Computed values

* Ta4Pt intermetallic (Fmmm, No. 69): DFT-r2SCAN ρ 17.53 g/cm³, mean nearest-neighbor separation 2.782 angstrom, lattice constant a 3.547 angstrom, b-axis lattice constant 4.423 angstrom, c-axis lattice parameter 22.19 angstrom, average distance from the Pt site to its 14 nearest neighbors 2.972 angstrom